Calculations on the monocation [Ge(C<sub>2</sub>H<sub>4</sub>O<sub>2</sub>)(OH)(H<sub>2</sub>O)]⁺ in water solution (distorted trigonal pyramidal, singlet, ligand bound by 1 carboxyl O, protonated at carboxyl O; ligand, in any protonation state: acetate) with ωB97M-V/SMD//B3LYP-D4 with no outer waters yield a Wiberg bond index between Ge and the carboxyl O of the ligand of 0.47, a Ge–OH Wiberg bond index of 0.74 and a Wiberg bond index for Ge–O(aqua) of 0.44.